First-principles data

[PET-MAD, on structures that it relaxed and DFT didn't] cubic Cu₇Al(111) surface (space group Fm3̄m) (remark: on the Cu side of (111), with the saddle 0.32 eV below the gas): MLIP activation barrier E_a for H₂S dissociation from the gas phase at MLIP-optimized geometries = 0.00 eV